DFT results

When amorphous Si66Zr19La15 oxynitride with 35% N is calculated with r2SCAN+rVV10 (remark: a learned potential made the glass), the mean Born effective charge of lanthanum is 4.08 e, the mean Born effective charge of nitrogen is -2.46 e, the mean Born effective charge of oxygen is -2.10 e, the mean Born effective charge of silicon is 3.30 e and the mean Born effective charge of zirconium is 4.68 e.
When a-Al<sub>2</sub>O<sub>3</sub>–TiO<sub>2</sub> (52.7 mol% Al<sub>2</sub>O<sub>3</sub>, 47.3 mol% TiO<sub>2</sub>) is calculated with r2SCAN+rVV10 (remark: a learned potential made the glass), the mean Born effective charge of aluminum is 2.99 e, the mean Born effective charge of oxygen is -2.08 e and the mean Born effective charge of titanium is 4.41 e.
We ran r2SCAN+rVV10 on a-Al<sub>2</sub>O<sub>3</sub>–BaO (51.5 mol% Al<sub>2</sub>O<sub>3</sub>, 48.5 mol% BaO) (remark: a learned potential made the glass) and found that its mean Born effective charge of aluminum is 2.53 e, its mean Born effective charge of barium is 2.61 e and its mean Born effective charge of oxygen is -1.91 e.
When amorphous Si58C19H16O7 at 2.292 g/cm³ is calculated with r2SCAN+rVV10 (remark: a learned potential made the glass), the mean Born effective charge of carbon is -2.82 e, the mean Born effective charge of hydrogen is -0.60 e, the mean Born effective charge of oxygen is -2.45 e and the mean Born effective charge of silicon is 1.39 e.
When a-Se<sub>29</sub>Te<sub>27</sub>S<sub>26</sub>Ge<sub>18</sub> is calculated with r2SCAN+rVV10 (remark: a learned potential made the glass), the mean Born effective charge of germanium is 2.66 e, the mean Born effective charge of sulfur is -1.45 e, the mean Born effective charge of selenium is -0.87 e and the mean Born effective charge of tellurium is 0.57 e.
We ran r2SCAN+rVV10 on a-SiO<sub>2</sub>–Al<sub>2</sub>O<sub>3</sub>–P<sub>2</sub>O<sub>5</sub> (67.5 mol% SiO<sub>2</sub>, 25.2 mol% Al<sub>2</sub>O<sub>3</sub>, 7.3 mol% P<sub>2</sub>O<sub>5</sub>) (remark: a learned potential made the glass) and found that its mean Born effective charge of aluminum is 2.75 e, its mean Born effective charge of oxygen is -1.65 e, its mean Born effective charge of phosphorus is 3.55 e and its mean Born effective charge of silicon is 3.19 e.
We ran r2SCAN+rVV10 on a-Y<sub>2</sub>O<sub>3</sub>-HfO<sub>2</sub> (molar ratio 81.8:18.2) (remark: a learned potential made the glass) and found that its mean Born effective charge of hafnium is 4.76 e, its mean Born effective charge of oxygen is -2.45 e and its mean Born effective charge of yttrium is 3.69 e.
We ran r2SCAN+rVV10 on a-Si<sub>0.81</sub>La<sub>0.19</sub>O<sub>1.48</sub>N<sub>0.28</sub> (remark: a learned potential made the glass) and found that its mean Born effective charge of lanthanum is 3.85 e, its mean Born effective charge of nitrogen is -2.18 e, its mean Born effective charge of oxygen is -1.85 e and its mean Born effective charge of silicon is 3.24 e.
We ran r2SCAN+rVV10 on a-Bi<sub>2</sub>O<sub>3</sub>–PbO–ZrO<sub>2</sub> (33.3 mol% Bi<sub>2</sub>O<sub>3</sub>, 48 mol% PbO, 18.7 mol% ZrO<sub>2</sub>) (remark: a learned potential made the glass; the cells have voids) and found that its mean Born effective charge of bismuth is 3.72 e, its mean Born effective charge of oxygen is -2.56 e, its mean Born effective charge of lead is 2.77 e and its mean Born effective charge of zirconium is 5.00 e.
We ran r2SCAN+rVV10 on a-HfO<sub>2</sub>–Ta<sub>2</sub>O<sub>5</sub> (75.8 mol% HfO<sub>2</sub>, 24.2 mol% Ta<sub>2</sub>O<sub>5</sub>) (remark: a learned potential made the glass) and found that its mean Born effective charge of hafnium is 5.15 e, its mean Born effective charge of oxygen is -2.46 e and its mean Born effective charge of tantalum is 5.75 e.
We ran r2SCAN+rVV10 on a-TiO<sub>2</sub>–Al<sub>2</sub>O<sub>3</sub> (69.3 mol% TiO<sub>2</sub>, 30.7 mol% Al<sub>2</sub>O<sub>3</sub>) (remark: a learned potential made the glass) and found that its mean Born effective charge of aluminum is 3.16 e, its mean Born effective charge of oxygen is -2.27 e and its mean Born effective charge of titanium is 4.72 e.
When a-La<sub>0.56</sub>Hf<sub>0.44</sub>O<sub>1.41</sub>N<sub>0.21</sub> is calculated with r2SCAN+rVV10 (remark: a learned potential made the glass), the mean Born effective charge of hafnium is 4.56 e, the mean Born effective charge of lanthanum is 4.15 e, the mean Born effective charge of nitrogen is -3.13 e and the mean Born effective charge of oxygen is -2.62 e.
When amorphous In<sub>2</sub>O<sub>3</sub>-doped SnO<sub>2</sub> (11.1 mol% In<sub>2</sub>O<sub>3</sub>) is calculated with r2SCAN+rVV10 (remark: a learned potential made the glass), the mean Born effective charge of indium is 3.40 e, the mean Born effective charge of oxygen is -2.08 e and the mean Born effective charge of tin is 4.08 e.
We ran r2SCAN+rVV10 on amorphous In42Zn33Sn25 oxide (remark: a learned potential made the glass) and found that its mean Born effective charge of indium is 3.26 e, its mean Born effective charge of oxygen is -2.11 e, its mean Born effective charge of tin is 4.00 e and its mean Born effective charge of zinc is 2.18 e.
We ran r2SCAN+rVV10 on a-HfO<sub>2</sub>-Y<sub>2</sub>O<sub>3</sub> (molar ratio 93.6:6.4) (remark: a learned potential made the glass) and found that its mean Born effective charge of hafnium is 4.94 e, its mean Born effective charge of oxygen is -2.48 e and its mean Born effective charge of yttrium is 3.95 e.
We ran r2SCAN+rVV10 on a-Al<sub>2</sub>O<sub>3</sub>–TiO<sub>2</sub> (40.8 mol% Al<sub>2</sub>O<sub>3</sub>, 59.2 mol% TiO<sub>2</sub>) (remark: a learned potential made the glass) and found that its mean Born effective charge of aluminum is 3.07 e, its mean Born effective charge of oxygen is -2.18 e and its mean Born effective charge of titanium is 4.59 e.
When a-SnO<sub>2</sub>–SiO<sub>2</sub>–ZnO (70 mol% SnO<sub>2</sub>, 16 mol% SiO<sub>2</sub>, 14 mol% ZnO) is calculated with r2SCAN+rVV10 (remark: a learned potential made the glass), the mean Born effective charge of oxygen is -1.99 e, the mean Born effective charge of silicon is 3.40 e, the mean Born effective charge of tin is 4.04 e and the mean Born effective charge of zinc is 2.25 e.
When a-B<sub>49</sub>C<sub>24</sub>H<sub>17</sub>N<sub>10</sub> (2.634 g/cc) is calculated with r2SCAN+rVV10 (remark: a learned potential made the glass; the glass is under strong stress), the mean Born effective charge of boron is 1.15 e, the mean Born effective charge of carbon is -1.41 e, the mean Born effective charge of hydrogen is 0.00 e and the mean Born effective charge of nitrogen is -2.23 e.
When a-ZrO<sub>2</sub>-GeO<sub>2</sub>-HfO<sub>2</sub> (molar ratio 44:37:19) is calculated with r2SCAN+rVV10 (remark: a learned potential made the glass), the mean Born effective charge of germanium is 3.66 e, the mean Born effective charge of hafnium is 4.97 e, the mean Born effective charge of oxygen is -2.26 e and the mean Born effective charge of zirconium is 5.05 e.
We ran r2SCAN+rVV10 on a-SiO<sub>2</sub>-ZrO<sub>2</sub> (molar ratio 94:6) (remark: a learned potential made the glass) and found that its mean Born effective charge of oxygen is -1.65 e, its mean Born effective charge of silicon is 3.24 e and its mean Born effective charge of zirconium is 4.00 e.
When a-Si<sub>0.78</sub>Al<sub>0.22</sub>O<sub>1.35</sub>N<sub>0.36</sub> is calculated with r2SCAN+rVV10 (remark: a learned potential made the glass), the mean Born effective charge of aluminum is 2.71 e, the mean Born effective charge of nitrogen is -2.06 e, the mean Born effective charge of oxygen is -1.74 e and the mean Born effective charge of silicon is 3.19 e.
When a-(Na<sub>2</sub>O)<sub>0.49</sub>(La<sub>2</sub>O<sub>3</sub>)<sub>0.01</sub>(B<sub>2</sub>O<sub>3</sub>)<sub>0.5</sub> is calculated with r2SCAN+rVV10 (remark: a learned potential made the glass), the mean Born effective charge of boron is 1.84 e, the mean Born effective charge of lanthanum is 3.66 e, the mean Born effective charge of sodium is 1.05 e and the mean Born effective charge of oxygen is -1.46 e.
We ran r2SCAN+rVV10 on melt-quenched amorphous Si31.6Al10.5O15.6N42.2 (remark: a learned potential made the glass) and found that its mean Born effective charge of aluminum is 2.81 e, its mean Born effective charge of nitrogen is -2.35 e, its mean Born effective charge of oxygen is -2.03 e and its mean Born effective charge of silicon is 3.22 e.
We ran r2SCAN+rVV10 on a-Al<sub>0.72</sub>Si<sub>0.28</sub>O<sub>0.82</sub>N<sub>0.55</sub> (remark: a learned potential made the glass) and found that its mean Born effective charge of aluminum is 2.75 e, its mean Born effective charge of nitrogen is -2.27 e, its mean Born effective charge of oxygen is -1.96 e and its mean Born effective charge of silicon is 3.11 e.